Computed values

[LDA] BiAl2NaO6 [R3], fixed NaTi2BiO6 cell: calculated energy gap = 0.33 eV